{"compound": "Li3Al2", "space_group": "R-3m", "system": "Zn substituting for Al, 7.14% Zn", "method": "LDA", "electronic density of states near the Fermi level (within about 0.4 eV) [states/eV per atom]": 0.204}
{"compound": "HfNbS4", "space_group": "No. 164", "system": "substitutional Ta on the Hf site, site fraction 1/4", "method": "r2SCAN+D3(BJ)", "energy of substitution [eV]": 2.0}
{"compound": "HfZrSi2O8", "space_group": "No. 119", "method": "PBE", "formation enthalpy [eV/atom]": -3.2}
{"compound": "scandium tantalate", "space_group": "No. 109", "system": "(110)-oriented surface, film thickness 7.1 Å", "method": "PBEsol", "EA [eV]": 4.3}
{"compound": "Mo3WS4Se4", "space_group": "No. 160", "method": "GFN1-xTB (tight binding)", "remark": "doubtful: it relaxed to a cell whose proportions differ from the given one's by over 8%", "calculated largest Eg near the Fermi energy [eV]": 1.230, "calculated occupied-unoccupied gap [eV]": 1.230}
{"compound": "ThCu2Si2", "space_group": "P4/nmm", "system": "(100) surface, 4.1 Å film", "method": "r²SCAN", "workfunction [eV]": 4.1}
{"compound": "RbLi4La", "space_group": "No. 191", "method": "PBEsol", "unit cell dimension a [Å]": 5.233, "c-axis lattice parameter [Å]": 8.880, "theoretical density [g cm⁻³]": 1.988, "mean nearest-neighbour distance [Å]": 3.276, "closest atom–atom distance [Å]": 3.021}
{"compound": "SnGeSe2", "system": "sheet", "method": "revPBE", "remark": "doubtful: it relaxed to a cell whose proportions differ from the given one's by over 8%", "valence band maximum below the vacuum level [eV]": 4.7}
{"compound": "Zn2GaAl3O8", "space_group": "No. 166", "method": "PBE", "remark": "doubtful", "harmonic average of the effective mass of holes over crystal directions [m0]": 0.828}
{"compound": "InGa3Sb4", "space_group": "No. 215", "method": "LDA", "ω_max(Γ) of the simulation cell [cm-1]": 212.5, "energy of mixing ΔE_mix (reference states: InSb and GaSb, both in space group F-43m) [meV per atom]": 13.30}
{"compound": "WHfS2Te2", "space_group": "No. 187", "system": "substitutional P on the Te site, site fraction 1/8", "method": "PBE", "remark": "doubtful: it includes the strain energy of another functional's geometry", "energy of substitution [eV]": 0.2}
{"compound": "tetragonal CsAuBr3 perovskite", "system": "substitutional Te on the Br site (5-fold site), site fraction 1/18", "method": "r²SCAN", "net magnetic moment of the simulation cell (spin only) [Bohr magnetons]": 1, "max. atomic spin moment ms [Bohr magnetons]": 0.315}
{"compound": "TaNbO5", "space_group": "No. 11", "system": "(010)-oriented surface, film thickness 9.6 Å", "method": "PBEsol", "mean nearest-neighbour distance [Å]": 1.884, "slab thickness d between the centres of the outermost atoms [Å]": 8.600, "closest atom–atom distance [Å]": 1.787}
{"compound": "Ta2V", "space_group": "No. 69", "system": "(001)-oriented surface, film thickness 13.3 Å", "method": "PBEsol", "electronic density of states near the Fermi level (within about 0.2 eV) [states/eV per atom]": 1.329}
{"compound": "bismuth telluride", "space_group": "No. 166", "system": "sheet, 3-layer-thick film", "method": "PBE+D3", "EA [eV]": 4.6, "experimental value": "Bi2Te3 (R-3m): electron affinity = 5.2 eV"}
{"compound": "Si4Ge3C", "space_group": "No. 215", "system": "substitutional B on the Ge site, site fraction 1/12", "method": "PBEsol", "energy of substitution [eV]": 0.0}